DFT results

[WC] SnGeSi8C10 (space group Pm, No. 6), applied [001]–[010] shear of +5.4%: theoretical bandgap energy = 0.86 eV
[GGA-PBEsol] SnSi5C6 (space group P3m1), -4.5% uniaxial strain along [0001], other dimensions held: theoretical bandgap energy = 0.62 eV
[AM05] Ti6BSi2 (space group P-62m, No. 189): theoretical bandgap energy = 0.00 eV
[HSE06@PBE] SnGeSi4 (space group Imm2, No. 44): theoretical bandgap energy = 0.90 eV
[HSE06@PBE] CdZn7S8 (space group P3m1): theoretical bandgap energy = 2.57 eV
[rSCAN] Li2Ga2Se3S (space group Cm, No. 8), (001)-plane biaxial strain: +1%: theoretical bandgap energy = 0.16 eV
[HSE06@PBE] silver aluminum gallium selenide (Ag2AlGaSe4) (space group I-4, No. 82): theoretical bandgap energy = 1.78 eV
[PBEsol+D3(BJ)] cubic diamond (C): theoretical bandgap energy = 4.13 eV; vs observed: band gap = 5.5 eV (diamond, 298 K)
[AM05] YLuB4C4 (space group P4/m): theoretical bandgap energy = 0.00 eV
[r²SCAN] intermetallic CuCo2Ni (space group Pmm2, No. 25): theoretical bandgap energy = 0.00 eV
[HSE03] hafnium zirconium titanium oxide (Hf2ZrTiO8) (space group P-42m, No. 111): theoretical bandgap energy = 4.77 eV
[GGA-PBE] intermetallic MnCo2Ni (space group P4mm, No. 99): theoretical bandgap energy = 0.00 eV